Computed values

Within DFT (r2SCAN), LiMnCl3 (space group P1) is found to have a maximum local magnetic moment of 4.43 μ_B, a volume magnetization μ0M of 0.00 T and an energy advantage of parallel spin alignment over the best alternative arrangement of -17 meV per magnetic atom.

Within r2SCAN+rVV10, KAuI2 (space group P21/c) is found to have a cell volume per atom of 37 A^3/atom.

LaPd2B2C (space group No. 139) was studied in DFT (r2SCAN), where its volumetric mass density equals 7.93 g/cm^3, its cohesive energy of the solid equals 5.93 eV atom⁻¹ and its DOS at EF equals 0.321 per eV per atom.

Zn2MoPN5 (space group No. 9) was studied in DFT (r2SCAN), where its cell volume per atom equals 13 A^3/atom.

NaTlS3 (space group Cmc21) (no spin) was studied in r2SCAN+rVV10, where its volumetric mass density equals 4.56 g/cm^3 and its cohesive energy of the solid equals 3.08 eV atom⁻¹.

Within linear response in PBEsol, HfTi3Al2 (space group No. 187) is found to have a total EPC strength of 0.48.

Within DFT (PBE), CsCuF4 (space group No. 123) is found to have a cell volume per atom of 17 A^3/atom.

Within DFT (PBE), FeIr3 (space group No. 221) is found to have a magnetization M of 0.0 μB/atom.

Within r2SCAN+U+rVV10, Cs3NiCl5 (space group No. 140) is found to have a volumetric mass density of 3.52 g/cm^3.

Experiment gives CsClO4 (Pnma) a formation enthalpy of -443.1 kJ/mol, or -0.7654 eV/atom (298 K). cubic CsClO4 (space group F-43m) was studied in DFT (r2SCAN), where its E_f equals -0.7 eV atom⁻¹.

KV2H5 (space group C2/m) was studied in DFT (r2SCAN), where its transport spin polarization for the optimal current direction equals 0.0 %, its maximal altermagnetic spin-splitting energy equals 0.00 eV, its average AM spin splitting equals 0.000 eV and its stabilization energy of the best altermagnetic state over the best non-altermagnetic state equals -0.2 meV per magnetic atom.

Within DFT (PBEsol), Y2Fe3Co (space group No. 194) is found to have a maximum local magnetic moment of 1.94 μ_B, a volume magnetization μ0M of 0.75 T, an absolute spin polarisation at the Fermi level of 9 % and an energy advantage of parallel spin alignment over the best alternative arrangement of 21 meV per magnetic atom.

NaP (space group P21/c) was studied in DFT (PBE), where its volumetric mass density equals 2.11 g/cm^3, its formation energy with respect to competing phases equals -18 meV per atom and its cohesive energy of the solid equals 2.69 eV atom⁻¹.

Bi2CoHfO6 (space group R3) was studied in r2SCAN+U, where its maximum local magnetic moment equals 2.61 μ_B, its volume magnetization μ0M equals 0.00 T and its energy advantage of parallel spin alignment over the best alternative arrangement equals -1 meV per magnetic atom.

TaO (space group No. 221) was studied in DFT (r2SCAN), where its volumetric mass density equals 13.17 g/cm^3, its formation energy with respect to competing phases equals 22 meV per atom, its cohesive energy of the solid equals 7.56 eV atom⁻¹ and its DOS at EF equals 0.27 per eV per atom.

Within DFT (PBE), Cs4BiCl (space group No. 88) is found to have a cell volume per atom of 63 A^3/atom.

Within hybrid DFT (HSE06), AgCu3Cl4 (space group C2/m) is found to have a calculated energy band gap of 3.0 eV.

CaFe3Tc4O12 (space group No. 204) was studied in DFT (r2SCAN), where its cell volume per atom equals 11 A^3/atom.

Within r2SCAN+U, Na5Fe4O9 (space group No. 44) is found to have an E_f of -1.6 eV atom⁻¹.

Within rev-vdW-DF2, Li2Ba2YN3 (space group P3m1) is found to have a cell volume per atom of 18 A^3/atom.

Within r2SCAN linear response, mean field, PdO (space group Fm-3m) is found to have a Néel temperature in the mean-field approximation (linear response) of 990 K.

CuS2 (space group No. 205) was studied in DFT (PBE), where its E_f equals -0.1 eV atom⁻¹.

Within DFT (r2SCAN), Fe3Co2Ir3 (space group No. 166) is found to have a cell volume per atom of 13 A^3/atom.

Within r2SCAN+rVV10, Ca3Cu2O4I2 (space group I4/mmm) is found to have a maximum local magnetic moment of 0.49 μ_B, a volume magnetization μ0M of 0.00 T and an energy advantage of parallel spin alignment over the best alternative arrangement of -64 meV per magnetic atom.

Within DFT (r2SCAN), KFeF4 (space group R-3m) is found to have a volumetric mass density of 3.00 g/cm^3 and a cohesive energy of the solid of 4.25 eV atom⁻¹.

Within r2SCAN+rVV10, AuTeCl (space group P21/c) is found to have a magnetization M of 0.0 μB/atom.

PbThI6 (space group No. 163) was studied in r2SCAN+rVV10, where its magnetization M equals 0.0 μB/atom.

Within hybrid DFT (HSE06), CsTl2NbS4 (space group No. 121) is found to have a calculated minimum direct band gap of 3.17 eV and a calculated E_gap with SO coupling of 3.05 eV.

Within r2SCAN+rVV10, BaAgSi (space group No. 187) is found to have a cell volume per atom of 28 A^3/atom.

CdSi4P4Cl2 (space group No. 164) was studied in r2SCAN+rVV10, where its cell volume per atom equals 22 A^3/atom.

Within hybrid DFT (HSE06), Ba4NI4F (space group Pban) is found to have a calculated minimum direct band gap of 2.50 eV.

V3Mo2O6 (space group No. 12) was studied in r2SCAN+U, where its volumetric mass density equals 6.02 g/cm^3.